Formula & Space group & Theory & B_0 [GPa] \\
\hline
platinum monosulfide (PtS) & P4₂/mmc, #131 & DFT-PBEsol & 149 \\